Calculated properties

formula & space group & system & theory & on-site spring constant k_min of molybdenum in the most compliant direction [eV/Å²] & middle eigenvalue of the on-site force-constant matrix of Mo [eV/Å²] & maximum principal value of the onsite force-constant tensor Φii of the molybdenum atom [eV/Å²] \\
\hline
beta-Ga2O3 & No. 12 & Mo substituting for Ga, Ga tetrahedral site, +1 charge state, spin state with 2 unpaired electrons & HSE06 & 19.8 & 27.1 & 35.5 \\